formula, symmetry, functional, remark, net magnetization [μ_B/atom]
cubic NiV7, "Pm-3, No. 200", r2SCAN, the magnetic order is undecided, 0.17
trigonal AlFeSrGe2, "P3m1, No. 156", r2SCAN, -, 0.00
triclinic RuCsClO6, "P-1, No. 2", r2SCAN, -, 0.00
orthorhombic Nb2InBaN5, "Cmcm, No. 63", r2SCAN, -, 0.00
TiIrO4, P-3m1, r2SCAN, the magnetic order is undecided, 0.03
Sc3NbN4, I4/mmm, r2SCAN, -, 0.00
marcasite-type MnSb2, -, r2SCAN, -, 0.00
monoclinic V3FeS4Cl4, "Cc, No. 9", r2SCAN+D4, -, 0.08
monoclinic Tl6Se2S, "C2/m, No. 12", HSE06+D3, -, 0.00
tetragonal ZnCo4, "I4/m, No. 87", r2SCAN, -, 1.39
triclinic Be2BO6N, "P1, No. 1", r2SCAN+rVV10, -, 0.00
trigonal Sc2Te2Se, "P3_112, No. 151", r2SCAN+rVV10, -, 0.00